When an In atom (bonded to 5 O; 3.66 Å from the defect) at an O vacancy (charge +2; the missing O was bonded to 1 Ga and 2 Zn; nearest metals Zn at 2.1 Å, Ga at 2.1 Å, Zn at 2.9 Å, In at 2.9 Å and Ga at 3.1 Å) in amorphous InGaZnO4 cooled from the melt at 3 K/ps is calculated with DFT-r2SCAN (remark: not checked against measurements; a learned potential made the glass; includes a lasting rearrangement of the glass; without the cell's charged background, about 0.2 eV higher per unit of positive charge; with the core hole its sign may differ), the initial-state In 1s binding-energy shift (relative to its element's mean in the defect-free film) is -0.03 eV and the initial-state In 1s binding-energy shift (relative to the same atom without the defect) is -0.31 eV.
We ran DFT-r2SCAN on an In atom (bonded to 5 O; to 6 O without the defect; 3.69 Å from the defect) at interstitial H (charge -1; as H on metal; nearest metals In at 1.7 Å, In at 1.8 Å, In at 2.7 Å, Zn at 3.4 Å and Zn at 3.6 Å) in amorphous In-Zn oxide (In:Zn = 5:1) (remark: not checked against measurements; a learned potential made the glass; usually not the lowest form at this charge; without the cell's charged background, about 0.2 eV higher per unit of positive charge; with the core hole its sign may differ) and found that its initial-state In 1s binding-energy shift (relative to its element's mean in the defect-free film) is -0.16 eV and its initial-state In 1s binding-energy shift (relative to the same atom without the defect) is -0.02 eV.
We ran DFT-r2SCAN on an In atom (bonded to 5 O; to 6 O without the defect; 2.57 Å from the defect) at an O vacancy holding two H (charge +2; as one H on metal and a hydroxyl; the missing O was bonded to 2 In and 2 Ga; nearest metals Ga at 1.8 Å, Ga at 1.9 Å, In at 2.7 Å, In at 3.2 Å and Ga at 3.5 Å) in amorphous indium-gallium oxide (2:1 In:Ga) (remark: not checked against measurements; a learned potential made the glass; includes a lasting rearrangement of the glass; without the cell's charged background, about 0.2 eV higher per unit of positive charge; with the core hole its sign may differ) and found that its initial-state In 1s binding-energy shift (relative to its element's mean in the defect-free film) is 0.27 eV and its initial-state In 1s binding-energy shift (relative to the same atom without the defect) is 0.23 eV.